First-principles data

According to r2SCAN+rVV10, the ligand transfer F* + SiCl4 → Cl* + SiFCl3, which hands Cl to a top Al atom (originally bonded to 2 O and 2 F) on amorphous Al₂O₃ (7.2 F nm⁻²) (periodic surface cell, 1.11 nm² in area) (remark: one patch of a glass that a learned potential made; the surface is metastable, as it has a lower form) has a Bader charge of the reacting Al atom at the transition state of 2.60 e, a Bader charge of the reacting F atom at the transition state of -0.88 e, a Bader charge of the reacting Si atom at the transition state of 3.02 e and a Bader charge of the reacting Cl atom at the transition state of -0.77 e.
At the r2SCAN+rVV10 level, the reaction O-AlMe(OiPr)* → O-AlHMe* + Me2C=O (β-hydride elimination; following O-H* + AlMe2(OiPr) → O-AlMe(OiPr)* + CH4; the grafted Al is bonded to one O and one OH of the surface) on α-cristobalite SiO₂(101) with 4.9 Q3 silanols (single Si-OH) per nm² (slab model with a 1.63 nm² lateral cell) shows a Bader charge of the reacting Al atom at the transition state of 2.47 e, a Bader charge of the reacting C atom at the transition state of 0.87 e, a Bader charge of the reacting O atom at the transition state of -1.38 e and a Bader charge of the reacting H atom at the transition state of -0.66 e.
According to r2SCAN+rVV10, the reaction Ga(CH3)3(g) + H* → Ga(CH3)2* + CH4(g) (exchange with a surface group; the molecule's C atom bonds to the surface group's H atom, and the rest of the molecule stays on the surface) at a surface Al atom on AlN (0001) face covered with adsorbed hydrogen (H coverage of 3/4 monolayer, surface supercell of 1.00 nm²) (remark: other bonds change too) has a Bader charge of the reacting Al atom at the transition state of 2.16 e, a Bader charge of the reacting H atom at the transition state of -0.23 e, a Bader charge of the reacting Ga atom at the transition state of 1.36 e and a Bader charge of the reacting C atom at the transition state of -0.37 e.